Calculated properties

a vacancy of O at the 180° domain wall on (010) in polar orthorhombic (Pca21) ZrO2, with the tetragonal pattern kept and the polar layers in register, charge 0, defect at (0.25, 0.75, 0.25) of the non-polar parent's cell, 3-fold O site, one defect per 54 Å² of wall, wall moving with oxygen staying in its cation tetrahedron by HSE06 on r²SCAN+rVV10 geometries (remark: not checked against measurements) → barrier for the wall to step through the defect (easier direction) 0.021 eV, barrier for the wall to step through the defect (harder direction) 0.144 eV, highest overall climb for the wall to pass the defect (easier direction) 0.231 eV, highest overall climb for the wall to pass the defect (harder direction) 0.232 eV, barrier for the same area of wall without the defect 0.041 eV
cobalt disilicide in Fm3̄m, Ag diffusion via vacancies, at a Co lattice site with a paired Co vacancy, rich limits bounded by the pure elements or by spontaneously forming vacancies, no competing compounds included by PBEsol on r²SCAN geometries (remark: the same calculation in r2SCAN missed its lab check; an upper bound; diffusion in real samples may be far faster) → activation energy of diffusion with equilibrium vacancies (Co-rich) 4.52 eV, activation energy of diffusion with equilibrium vacancies (Si-rich) 2.78 eV
amorphous SiO₂ surface bearing 4.1 OH groups per nm², reaction O-H* + O-WCl4* → (O)2WCl3* + HCl (later ligand exchange; following O-H* + WCl5 → O-WCl4* + HCl; the grafted W is bonded to one O and one OH of the surface), 1.45 nm² simulation cell by transition-state theory on rev-vdW-DF2//r²SCAN+rVV10 (remark: r2SCAN+rVV10 missed its lab check on barriers; a higher saddle may lie on the way; a lower path may exist; one patch of a glass that a learned potential made; the products lie above the transition state) → log10 of the rate constant of crossing the barrier in s⁻¹ (100 °C) 5.7, log10 of the rate constant of crossing the barrier in s⁻¹ (200 °C) 7.1, log10 of the rate constant of crossing the barrier in s⁻¹ (300 °C) 8.1, log10 of the rate constant of crossing the barrier in s⁻¹ (400 °C) 8.7
silicon, Ag_Si defect, charge -2, spin 1/2, about C1 symmetry, nucleus: Si with 4 Si at 2.36 to 2.37 Å, 5.84 Å from the atom with the most spin by r²SCAN on HSE06 geometries → net spin on the atom (in its Voronoi cell) 0.037 electrons
aluminum nitride, Au_Al defect by HSE → distance from the Au atom to its nearest neighbour, N (charge +1) 2.10 Å, displacement of the Au atom from the lattice site (charge +1) 0.01 Å, distance from the Au atom to its nearest neighbour, N (charge 0) 2.10 Å, displacement of the Au atom from the lattice site (charge 0) 0.11 Å, distance from the Au atom to its nearest neighbour, N (charge -1) 2.15 Å, displacement of the Au atom from the lattice site (charge -1) 0.05 Å
gas-phase dissociative electron attachment e⁻ + PH2(NHMe) → PH(NHMe) + H⁻ by ωB97M-V//ωB97X-D3(BJ) (remark: not checked against measurements) → thermochemical threshold energy at 0 K 2.44 eV
Ru in P63/mmc, Si on Ru's site at the top of the slip by 1/3[1-100] on (0001) by r²SCAN (remark: not checked against measurements; the reference site may not be converged) → segregation energy (on the site nearest the fault plane, negative if bound) -0.502 eV, change in the fault energy per 1% of sites (estimated for a dilute random solution) -19.8 mJ/m²
the aqueous cleavage of the Si-Si bond of Si(OH)3-SiH2OH (a cluster model of silicon) by HF2⁻, 3 further explicit waters, etchant at 1 mol/L, associative path by DLPNO-CCSD(T)/CBS//B3LYP-D4 plus ωB97M-V/SMD solvation (remark: this method missed its lab check) → Gibbs energy of the product complex relative to the separated reactants (25 °C) -131.2 kJ/mol
SiGe (F-43m) with P on 1.56% of the Ge sites (3.7×10²⁰ cm⁻³), ordered alloy, periodic array of neutral dopants, at the undoped r2SCAN lattice, no spin-orbit coupling by HSE06 on r²SCAN geometries (remark: not checked against measurements) → number of free electrons per dopant 1, computed band gap of the undoped host 1.092 eV
Pt(111) with adsorbed CH₂CHCH by optB88-vdW//rev-vdW-DF2 (remark: the same calculation in rev-vdW-DF2 missed its lab check) → formation energy (against CH4(g) and H2(g)) 2.30 eV
tantalum in Im3̄m, shear displacement of 1/2[11̄1] across the (110) slip plane, 3% tensile strain normal to the plane, including the work done against the constant normal stress by LDA on r²SCAN geometries (remark: not checked against measurements) → unstable stacking fault energy (relaxed only along the normal) 657 mJ/m²
amorphous In-Ga-Zn-O (In:Ga:Zn = 1:3:2), 12 In atoms, defect-free, melt-quenched sample 7 by r²SCAN (remark: not checked against measurements; a learned potential made the glass) → standard deviation over atoms of the initial-state In 1s shift 0.33 eV, lowest initial-state In 1s binding-energy shift (relative to their mean) -0.49 eV, highest initial-state In 1s binding-energy shift (relative to their mean) 0.54 eV